Mg₂Zn₃SSe₄ in R3m, -1.6% (10-10) biaxial strain by HSE06 → lowest optical phonon at the zone centre (negative if imaginary) 35.96 cm⁻¹
YSeCl in F-43m by PBEsol → lowest optical phonon at the zone centre (negative if imaginary) 140.3 cm⁻¹, mean electronic relative permittivity 6.117, onset of strong absorption (10 per μm) 2.992 eV, reflectance at 589 nm 23.05 %, refractive index at 589 nm 2.847, extinction coefficient at 589 nm 0.000